monoclinic Co₃Ga₂SnGe (C2/c) was studied in HSE06 (remark: doubtful: it includes the strain energy of another functional's geometry), where its mixing enthalpy with respect to Immm Co₃Ga₂Ge₂ and Immm Co₃Ga₂Sn₂ equals -32.61 meV/atom.